First-principles data

At the DFT-PBEsol level, TlInCdGeSe4 in I222 (remark: doubtful: the cell and its end members may not have kept one structure) shows a mixing energy relative to Tl<sub>2</sub>CdGeSe<sub>4</sub> and In<sub>2</sub>CdGeSe<sub>4</sub> in the I-42m structure of 1.128 meV atom⁻¹.